DFT results

## TaNiP (P-62m, no. 189)
DFT (r2SCAN) results
cell volume per atom: 12.8 A^3/atom

## HfZr2Rh3 (P-3m1, no. 164)
DFT (r2SCAN) results
cell volume per atom: 17.5 A^3/atom

## MnPd2 (Pnma)
DFT (r2SCAN) results
cell volume per atom: 14.8 A^3/atom